Computed values

SrCu2SiS4 (space group I-42m) by DFT (LDA) -> calculated band gap 1.22 eV [experimental value: SrCu2SiS4 (trigonal): band gap = 3.4 eV]
In2Ga2NSb3 (space group P3m1) by DFT-r2SCAN -> density of states within about 0.2 eV of the Fermi level 0.241 states/eV per atom